First-principles data

interstitial H near the interface of orthorhombic HfO2(100) on amorphous SiO2, 1.0 Å into the amorphous SiO2 from interface 2, bonded to 1 O at charge +1, bonded to 1 Hf + 1 Si at charge -1 by HSE06 (remark: one site in one model; the H stays a proton, with its electrons on the stack's own atoms) -> net spin magnetic moment in charge state 0 1 μB, shortest bond length of the H atom, to O, charge state 0 1.003 Å, intrinsic atomic orbital (IAO) partial charge of H in charge state 0 0.38 e, highest Hirshfeld atomic spin density, on Hf, q = 0 0.37 μB
Ga on As's site near the interface of Al2O3 on In0.5Ga0.5As(110), 5.1 Å into the In0.5Ga0.5As from interface 1, the upper (110) face of In0.5Ga0.5As against Al2O3, at a site bonded to 2 Ga + 2 In by HSE06 (remark: one site in one model) -> net spin magnetic moment in charge state -1 1 μB, Ga–Ga bond length, the shortest bond of the Ga atom, in charge state -1 2.400 Å, intrinsic atomic orbital (IAO) partial charge of Ga in charge state -1 -0.33 e, highest Hirshfeld atomic spin density, on Ga, q = -1 0.23 μB
F on Sb's site in free-standing monolayer antimonene (buckled honeycomb) by HSE06 (remark: the same atoms are lower as another defect; such sites, shapes and spins missed their lab check) -> total spin magnetization for charge state -1 1 μB, shortest F–Sb interatomic distance at charge -1 1.95 Å, F Bader charge, charge state -1 -0.77 e
interstitial C near the SiO2/4H-SiC interfaces on both polar faces (model 3), 5.0 Å inside the a-SiO2 layer, measured from interface 2 with the C-face (000-1) of 4H-SiC, charge +2: bonded to 1 O + 1 Si, charge -2: bonded to 1 O + 2 Si by HSE06 (remark: one site in one model) -> net spin magnetic moment in charge state +2 0.00 μB, shortest bond length of the C atom, to O, charge state +2 1.111 Å, intrinsic atomic orbital (IAO) partial charge of C in charge state +2 0.31 e
In on Hf's site near the interface of amorphous HfO2 on amorphous InGa3Zn2O8, 1.5 Å into the amorphous HfO2 from interface 1, at a site bonded to 5 O by HSE06 (remark: one site in one model) -> net spin magnetic moment in charge state 0 1 μB, shortest bond length of the In atom, to O, charge state 0 2.050 Å, intrinsic atomic orbital (IAO) partial charge of In in charge state 0 1.21 e, highest Hirshfeld atomic spin density, on O, q = 0 0.59 μB
threefold-coordinated N with a dangling bond (bonded to two Si and one Ga) near Si3N4/Al0.25Ga0.75N interfaces on polar Al0.25Ga0.75N faces, 1.3 Å inside a-Si3N4, from interface 1, the metal face (0001) of Al0.25Ga0.75N against Si3N4 by HSE06 (remark: one site in one model) -> net spin magnetic moment in charge state +1 0.00 μB, shortest bond length of the N atom, to Si, charge state +1 1.724 Å, intrinsic atomic orbital (IAO) partial charge of N in charge state +1 -0.99 e
B on Si's site with added H near the interface of SiO2 on Si(001), 7.8 Å into the Si from interface 1 by HSE06 (remark: one site in one model) -> net spin magnetic moment in charge state -1 1 μB, highest Hirshfeld atomic spin density, on Si, q = -1 0.26 μB
interstitially incorporated O close to where an amorphous Al2O3 film meets bixbyite-phase In2O3(001), 7.5 Å into the bixbyite In2O3 from interface 1, bonded to 1 In + 2 O at charge +2, bonded to 4 In at charge -2 by HSE06 (remark: one site in one model; the defect moves or rebonds away from this site; its depth differs with its charge) -> net spin magnetic moment in charge state -1 1 μB, shortest bond length of the O atom, to In, charge state -1 2.092 Å, intrinsic atomic orbital (IAO) partial charge of O in charge state -1 -0.82 e, highest Hirshfeld atomic spin density, on O, q = -1 0.61 μB
interfacial As dangling bond backed by three Ga, with Cl added, in HfO2/GaAs(110), depth 1.1 Å in GaAs, interface 2 = lower (110) GaAs face meeting HfO2 by HSE06 (remark: one site in one model; the passivant also bonds to other atoms) -> net spin magnetic moment in charge state 0 0.00 μB, shortest bond length of the Cl atom, to As, charge state 0 2.351 Å, intrinsic atomic orbital (IAO) partial charge of Cl in charge state 0 -0.20 e
dangling bond on a Si atom bonded to three N, with S added, near the interface of Si3N4 on the polar orientations of GaN, interface 2, GaN (000-1) (N face)/amorphous Si3N4, d = 1.0 Å into the Si3N4 by HSE06 (remark: one site in one model; the passivant also bonds to other atoms) -> net spin magnetic moment in charge state -1 0.00 μB, shortest bond length of the S atom, to Si, charge state -1 2.075 Å, intrinsic atomic orbital (IAO) partial charge of S in charge state -1 -0.49 e
interstitial H atom near the interface of SiO2 with GaN(1-100), host a-SiO2, depth from interface 2: 0.9 Å, bonded neighbors: 1 O at q = +1, 1 Si at q = -1 by HSE06 (remark: one site in one model) -> net spin magnetic moment in charge state +1 0.00 μB, shortest bond length of the H atom, to O, charge state +1 1.045 Å, intrinsic atomic orbital (IAO) partial charge of H in charge state +1 0.39 e
S on Si's site with added H near the interface of pseudomorphic Si0.75Ge0.25 on Si(001), 3.4 Å into the Si from interface 1 by HSE06 (remark: one site in one model) -> net spin magnetic moment in charge state 0 1 μB, highest Hirshfeld atomic spin density, on Si, q = 0 0.11 μB
In vacancy in the interface region of Al2O3 on In-terminated InP(001), interface 1 (Al2O3 on the upper cation-terminated (001) face of InP), 1.2 Å into InP, bonded to 2 O + 2 P by HSE06 (remark: one site in one model) -> net spin magnetic moment in charge state -3 0.00 μB, nearest O–O spacing across the vacancy for q = -3 2.97 Å
interstitial H near the interface of SiO2 on Si0.5Ge0.5(001) strained to Si, host a-SiO2, depth from interface 2: 0.9 Å, bonded neighbors: 1 O at q = +1, 1 Si at q = -1 by HSE06 (remark: one site in one model) -> net spin magnetic moment in charge state +1 0.00 μB, shortest bond length of the H atom, to O, charge state +1 0.972 Å, intrinsic atomic orbital (IAO) partial charge of H in charge state +1 0.44 e
interstitial H atom near the interface of Al2O3 with Al0.25Ga0.75N(0001), 5.0 Å into the Al0.25Ga0.75N from interface 2, the N face, (000-1), of Al0.25Ga0.75N against Al2O3, bonded to 1 N at charge +1, bonded to 1 Al + 2 Ga at charge -1 by HSE06 (remark: one site in one model) -> net spin magnetic moment in charge state +1 0.00 μB, shortest bond length of the H atom, to N, charge state +1 1.007 Å, intrinsic atomic orbital (IAO) partial charge of H in charge state +1 0.24 e
C_O with added H near the a-SiO2/a-InGaZnO4 interface, in the amorphous InGaZnO4, 1.7 Å away from interface 1 by HSE06 (remark: one site in one model) -> net spin magnetic moment in charge state +1 0.00 μB
an O vacancy with added F near the interface of orthorhombic Hf0.5Zr0.5O2(100) on amorphous Al2O3, 0.0 Å into the amorphous Al2O3 from interface 1 by HSE06 (remark: one site in one model) -> net spin magnetic moment in charge state 0 1 μB, shortest bond length of the F atom, to Al, charge state 0 1.949 Å, intrinsic atomic orbital (IAO) partial charge of F in charge state 0 -0.49 e, highest Hirshfeld atomic spin density, on Zr, q = 0 0.39 μB
a Si vacancy near the interface of HfO2/SiO2 on Si(110), 2.7 Å into the Si from interface 4, the lower (110) face of Si against SiO2, at a site bonded to 4 Si by HSE06 (remark: one site in one model) -> net spin magnetic moment in charge state 0 0.00 μB, nearest Si–Si spacing across the vacancy for q = 0 2.63 Å, highest Hirshfeld atomic spin density, on Si, q = 0 0.23 μB
S on Si's site with added H near the interface of SiO2 on Si0.75Ge0.25(001) strained to Si, d_int = 3.9 Å (in Si0.75Ge0.25, from interface #1) by HSE06 (remark: one site in one model) -> net spin magnetic moment in charge state 0 1 μB, highest Hirshfeld atomic spin density, on Ge, q = 0 0.43 μB
extra Cl atom at the dangling bond of a C atom bound to three Si atoms in the vicinity of the Al2O3/4H-SiC(0001) interface, d = 1.1 Å into 4H-SiC, interface 2: Al2O3/C-face 4H-SiC(000-1) by HSE06 (remark: one site in one model; the passivant also bonds to other atoms) -> net spin magnetic moment in charge state 0 0.00 μB, shortest bond length of the Cl atom, to C, charge state 0 1.772 Å, intrinsic atomic orbital (IAO) partial charge of Cl in charge state 0 0.26 e
substitutional Si on the Ge site in a freestanding puckered GeSe monolayer by HSE06 (remark: such sites, shapes and spins missed their lab check) -> total spin magnetization for charge state -2 0.0 μB, shortest Si–Se interatomic distance at charge -2 2.26 Å, Si Bader charge, charge state -2 1.39 e
substitutional nitrogen (N_O) near the interface in an amorphous HfO2-on-InGaZn4O7 stack, both layers amorphous, at a depth of 2.9 Å in amorphous InGaZn4O7 from interface 2, with 1 Ga and 3 Zn nearest neighbors by HSE06 (remark: one site in one model; its depth differs with its charge) -> net spin magnetic moment in charge state +4 1 μB, shortest bond length of the N atom, to O, charge state +4 1.329 Å, intrinsic atomic orbital (IAO) partial charge of N in charge state +4 -0.03 e, highest Hirshfeld atomic spin density, on N, q = +4 0.55 μB
single O vacancy near where noncrystalline Al2O3 meets the (11-20) face of ZnO, 5.5 Å inside the ZnO layer from interface no. 1, 4-fold Zn coordination by HSE06 (remark: one site in one model) -> net spin magnetic moment in charge state 0 0.00 μB, nearest Zn–Zn spacing across the vacancy for q = 0 2.84 Å
C_O with added H near the a-Al2O3/a-InGaZnO4 interface, in the amorphous InGaZnO4, 1.2 Å away from interface 1 by HSE06 (remark: one site in one model; the passivant doesn't stay bonded at the defect) -> net spin magnetic moment in charge state +2 1 μB, highest Hirshfeld atomic spin density, on C, q = +2 0.46 μB
one HCl molecule on freestanding 1H-MoS2 monolayer with a one-ring vacancy cluster of three Mo and three S atomic columns, dissociated, chemisorbed by RPBE-D3(0) on r2SCAN+rVV10 geometries (remark: one such state, which may not be the lowest) -> net magnetic moment 2 μB
one Ne atom on free-standing graphene with a four-atom hole (one C and its three neighbours), in the physisorbed state by HSE06-D3(BJ) on r2SCAN+rVV10 geometries -> net magnetic moment 1 μB
a Ge dangling bond (backed by three O) near the interface of GeO2 on Ge(111), 5.9 Å into the amorphous GeO2 from interface 2 by HSE06 (remark: one site in one model) -> net spin magnetic moment in charge state 0 1 μB, shortest bond length of the Ge atom, to O, charge state 0 1.757 Å, intrinsic atomic orbital (IAO) partial charge of Ge in charge state 0 1.28 e, highest Hirshfeld atomic spin density, on Ge, q = 0 0.60 μB
V_Si plus added H close to the interface between Si3N4 and Si(001), depth in Si = 3.8 Å, relative to interface 1 by HSE06 (remark: one site in one model) -> net spin magnetic moment in charge state +3 0.00 μB, shortest bond length of the H atom, to Si, charge state +3 1.515 Å, intrinsic atomic orbital (IAO) partial charge of H in charge state +3 -0.12 e
Si dangling bond (backed by two N and one O) with an added NH2 near the Si2N2O/Si(001) interface, in the amorphous Si2N2O, 3.4 Å away from interface 2 by HSE06 (remark: one site in one model; the passivant also bonds to other atoms) -> net spin magnetic moment in charge state 0 0.00 μB